{"compound": "Al2Ga4N5P", "space_group": "R3", "system": "O at the N position (O_{N}) (site 3 of 3), 1/10 substitution", "method": "LDA", "remark": "doubtful: it includes the strain energy of another functional's geometry", "substitutional energy [eV]": -0.54}